[r²SCAN] non-crystalline In–Ga–Zn oxide with [In]:[Ga]:[Zn] = 1:2:1, O atom (bonded to 3 Ga and 1 Zn; 3.22 Å from the defect) at interstitial H (charge -1; as a hydroxyl; nearest metals Ga at 2.5 Å, Ga at 2.6 Å, Ga at 2.6 Å, Ga at 2.6 Å and In at 2.6 Å) (remark: not checked against measurements; a learned potential made the glass; metals trap two of the electrons, and in HSE06 such forms are almost never as stable as charge +1; without the cell's charged background, about 0.2 eV higher per unit of positive charge; with the core hole its sign may differ): O 1s binding energy shift without final-state effects, relative to the O average in the defect-free film = -0.14 eV, initial-state O 1s core-level shift (CLS) from the same atom's binding energy in the pristine structure = -0.10 eV
[PBEsol + non-self-consistent spin-orbit coupling on rescaled r2SCAN geometries] wolfram (W) in Im-3m, unsupported 0.48-nm-thick nanosheet with (100) faces, made, 3-layer slab at 300 K, current in the [001] direction (remark: not checked against measurements; functionals differ widely on its moments; run without spin, though it may be magnetic): ballistic conductance per width G/W at -0.2 eV relative to the Fermi level = 8.76 G₀/nm, ballistic conductance per width G/W at -0.1 eV relative to the Fermi level = 9.00 G₀/nm, ballistic conductance per width G/W at +0.1 eV relative to the Fermi level = 9.72 G₀/nm, ballistic conductance per width G/W at +0.2 eV relative to the Fermi level = 9.67 G₀/nm
[ωB97M-V without VV10//ωB97X-D3(BJ)] gaseous NbCl3, name: niobium trichloride (remark: not checked against measurements): orientationally averaged static electronic polarizability = 13.2 Å^3
[r2SCAN+rVV10] Cl at the coincidence interface of Rh(111) with two sheets of graphene, substituting on the most open Rh site, one solute atom per 0.81 nm², matched at 13:16 surface cells, rotated by 13.9°, graphene strained by -1.6% and -1.6% (remark: not checked against measurements; an idealized interface, with no sites tried inside the graphene): segregation energy relative to a substitutional site in bulk Rh (negative = favorable segregation) = -2.95 eV
[HSE] cubic diamond (carbon), magnesium interstitial (Mg(i)), μi = μi(pure element) for every species (remark: a lower state may be missing; not checked against measurements): defect formation energy with EF halfway between the VBM and CBM = 17.84 eV, thermodynamically stable charge state at EF = E_VBM + Eg/2 = 1 e, defect formation energy of the +2 charge state for EF at the valence band edge = 12.89 eV, defect formation energy of the +1 charge state for EF at the valence band edge = 15.19 eV, defect formation energy of the 0 charge state for EF at the valence band edge = 18.19 eV
[B2GP-PLYP-D3(BJ)//ωB97X-D3(BJ)] gas-phase ion-pair formation e⁻ + Ge(allyl)2 → Ge(allyl)⁺ + allyl⁻ + e⁻ (remark: not checked against measurements): 0 K thermochemical limit for the reaction = 8.20 eV
[r²SCAN] non-crystalline In–Ga–Zn oxide with [In]:[Ga]:[Zn] = 1:3:2, In atom (bonded to 5 O; 3.63 Å from the defect) at an O vacancy holding two H (charge +2; as one H on metal and a hydroxyl; the missing O was bonded to 2 Ga and 1 Zn; nearest metals Ga at 1.7 Å, Zn at 1.9 Å, Ga at 2.5 Å, Ga at 3.1 Å and In at 3.5 Å) (remark: not checked against measurements; a learned potential made the glass; without the cell's charged background, about 0.2 eV higher per unit of positive charge; with the core hole its sign may differ): In 1s binding energy shift without final-state effects, relative to the In average in the defect-free film = 0.09 eV, initial-state In 1s core-level shift (CLS) from the same atom's binding energy in the pristine structure = 0.00 eV
[optB88-vdW//rev-vdW-DF2] reaction NH3* → NH2* + H* on Ru/Si-terminated CsCl-type RuSi(110) (remark: not checked against measurements): ΔE of reaction with adsorbates at infinite separation = 0.42 eV
[RPBE ΔSCF on r2SCAN+rVV10 geometries] TiN(111) with a complete O monolayer at the would-be N positions and 1/3 ML of H bound to O, O atom (bonded to H and C; accepting an H bond from O, donating an H bond to O) of intact adsorbed hexafluoroacetylacetone (enol), surface coverage 1.08 nm⁻² (remark: its lab check passed, but had no case like this; an idealized termination; a bond of the surface opens): O 1s BE (vs. EF, one-point calibration to experiment) = 533.49 eV
[rev-vdW-DF2] CH2CCHC adsorbed on Co/Si-terminated CoSi2(110): d_min(C–Si), adsorbate C to surface Si = 1.87 Å, d_min(C–Co), adsorbate C to surface Co = 1.90 Å, largest C-C bond length inside the adsorbate = 1.46 Å, longest intra-adsorbate C-H bond length = 1.10 Å
[transition-state theory on ωB97M-V//r2SCAN+rVV10] amorphous Ta2O5 surface with an OH density of 4.7 nm⁻², reaction pyridine → C5H5N(H)* (in which the surface's O-H bond parts, with what it took from the surface in brackets), in-plane cell area 1.27 nm², pressure of the gas 10 Pa (remark: r2SCAN+rVV10 missed its lab check on sticking probabilities; from a constrained structure, not a true saddle; one patch of a glass that a learned potential made; the product can fall back, so it assumes a further step that takes 1 s; the product isn't quite the equation's; the slab has a lower form; with estimated vibrations): log10 of the net rate per site in s⁻¹ at 150 °C, for this reaction in the absence of competing ones = -5.1, log10 of the net rate per site in s⁻¹ at 250 °C, for this reaction in the absence of competing ones = -4.3, log10 of the net rate per site in s⁻¹ at 350 °C, for this reaction in the absence of competing ones = -5.2, log10 of the net rate per site in s⁻¹ at 450 °C, for this reaction in the absence of competing ones = -6.3
[LAK on r2SCAN geometries] non-crystalline In–Ga–Zn oxide with [In]:[Ga]:[Zn] = 2:2:1, O atom (bonded to 4 In; 2.92 Å from the defect) at interstitial H (charge -1; as H on metal; nearest metals In at 1.9 Å, In at 2.0 Å, Ga at 2.6 Å, Ga at 3.1 Å and In at 3.1 Å) (remark: such values missed their lab check; a learned potential made the glass; usually not the lowest form at this charge): ¹⁷O quadrupole coupling C_Q (eQV_zz/h) = 2.32 MHz
[optB88-vdW//rev-vdW-DF2] FeB-type HfSi in Pnma (remark: not checked against measurements): harmonic formation free energy at 200 °C = -0.705 eV per atom, harmonic formation free energy at 300 °C = -0.701 eV per atom, harmonic formation free energy at 400 °C = -0.697 eV per atom
[r2SCAN+rVV10] tetragonal P42/nmc phase of ZrO2 with Y (3.12% of cation sites) and Sc (3.12% of cation sites), charge-balanced by vacancies on 1.56% of the O sublattice, zero stress, one Zr30YScO63 special quasirandom structure (SQS): mean net Bader charge of Y = 2.26 e, mean net Bader charge of Zr = 2.69 e, mean net Bader charge of Sc = 2.12 e, mean net Bader charge of O = -1.35 e
[transition-state theory on optB88-vdW//r2SCAN+rVV10 (no better than guessing on published processes)] bare Si(100), with buckled dimers (p(2×2)) versus amorphous Si3N4 with 4.3 NH2 and 4.3 NH per nm², initial uptake of PCl3 with no inhibitor, precursor pressure of 10 Pa (remark: r2SCAN+rVV10 missed its lab check on sticking probabilities; first steps on ideal surfaces, not a film's selectivity; one patch of a glass that a learned potential made; the slab has a lower form; this approach missed its lab check on selectivity; uptake on bare Si may be too high): Δlog₁₀(uptake rate) at 400 °C (bare Si minus Si3N4) = 0.3, Δlog₁₀(uptake rate) at 500 °C (bare Si minus Si3N4) = 0.7, Δlog₁₀(uptake rate) at 600 °C (bare Si minus Si3N4) = 1.0
[ωB97M-V//PBE0-D3(BJ)] the gas-phase reaction Si(NMe2)3(O2CH) → SiH(NMe2)3 + CO2 (remark: not checked against measurements): enthalpy of activation, ΔH‡, at T = 298 K for one step = 227.1 kJ mol⁻¹, Gibbs free energy of activation at 298 K and 1 bar (one step) = 231 kJ mol⁻¹, Gibbs free energy of activation at 500 K and 1 bar (one step) = 233 kJ mol⁻¹, Gibbs free energy of activation at 700 K and 1 bar (one step) = 235 kJ mol⁻¹